Calculated properties

Within RPBE, S impurity in the Σ5 (001) twist GB of fcc Ir (solute coverage of one atom per 0.74 nm²) (remark: the same calculation in r2SCAN missed its lab check) is found to have a solute binding energy at the most stable site relative to a substitutional site in bulk Ir, negative if bound of -1.54 eV.